DFT results

Br6 Cs1 La1 Tl2 [R3, rhombohedral]
functional: r2SCAN shifted to the HSE06 gap+SOC
direct-transition absorption onset at α = 1 × 10⁴ cm⁻¹: 4.68 eV
calculated E_onset − Eg: 0.25 eV
direct-transition absorption onset at α = 10 × 10⁴ cm⁻¹: 4.88 eV
direct absorption coefficient at 589 nm: 0.00 per μm
ideal solar conversion efficiency of a 0.5 micron thick PV cell without phonon-assisted absorption: 0.0 %

H5 K3 O14 P4 [C2/c, monoclinic]
functional: r2SCAN shifted to the HSE06 gap
direct-transition absorption onset at α = 1 × 10⁴ cm⁻¹: 8.06 eV
calculated E_onset − Eg: 0.70 eV
direct-transition absorption onset at α = 10 × 10⁴ cm⁻¹: 9.25 eV
direct absorption coefficient at 589 nm: 0.00 per μm
ideal solar conversion efficiency of a 0.5 micron thick PV cell without phonon-assisted absorption: 0.0 %